Formula  Symmetry  System  Theory  Calculated band gap Eg [eV]
NiZnSi  Imma  on the lattice of NiZnGa  DFT (PBEsol)  0.00